Computed values

vacuum-separated HfO2 (001) slab containing 6 cation planes and constructed from the tetragonal structure (space group P42/nmc), H2O adsorbed on both surfaces at 2 per 25 Å² each, indexed to lattice parameters 3.6, 3.6 and 5.2 Å
functional: r2SCAN+rVV10
remark: not checked against measurements; the film left that phase as it relaxed, and what it became depends on the search; sensitive to the arrangement of H; the k-mesh can miss a band edge
ionisation energy (face with the higher vacuum level): 6.33 eV
ionisation energy (face with the lower vacuum level): 5.51 eV
electron affinity (face with the higher vacuum level): 1.65 eV
electron affinity (face with the lower vacuum level): 0.83 eV
calculated band gap (counting any surface states): 4.68 eV

isolated slab with 8 metal-atom layers built from bulk P21/c Hf0.5Zr0.5O2 in the (-101) orientation, alternating Hf/Zr planes, under -1.5% in-plane biaxial strain, no adsorbates
functional: HSE06 on r2SCAN+rVV10 geometries
remark: this method missed its lab check; the k-mesh can miss a band edge
ionisation energy (from the bulk band edge, mean of both faces): 7.51 eV

a free-standing (101) film of 8 cation layers cut from polar orthorhombic (Pca21) ZrO2, polar axis c, at -3% biaxial strain, with 1 × (OH⁻ added on the positive face and H⁺ added on the negative face) per 35 Å² cell
functional: one-shot HSE06 on r2SCAN+rVV10 orbitals and geometries
remark: this method missed its lab check; sensitive to the arrangement of H; the k-mesh can miss a band edge
ionisation energy (from the bulk band edge, polarization's positive face): 7.08 eV
ionisation energy (from the bulk band edge, polarization's negative face): 7.15 eV